First-principles data

## AlNbO₄ (aluminum orthoniobate) (F-43m)
PBEsol results
electron effective mass m*: 2.30 m_e

## FrK₂TaO₄ (I-42m)
r2SCAN results
electron effective mass m*: 0.48 m_e

## CdZn₄Se₄Te (Imm2)
r2SCAN+rVV10 results
electron effective mass m*: 0.11 m_e

## MgSnF6 (P312)
PBEsol results
electron effective mass m*: 0.61 m_e